DFT results

With rev-vdW-DF2 on r²SCAN+rVV10 geometries, we obtain for one CO2 molecule in a-SiO2 (at one supercell's bottleneck, ringed by 9 Si and 9 O atoms and centred 2.4 Å from the nearest atom of the empty host, with a closest C–O contact of 2.53 Å) (remark: not checked against measurements; a learned potential made the glass) an E_TS − E_gas for permeation (TS: highest point of the easiest path through the glass, gas: free-gas reference state) of 0.05 eV and a diffusion activation energy E_D (maximum along the most favourable pathway through the glass, measured from the most stable site) of 0.46 eV.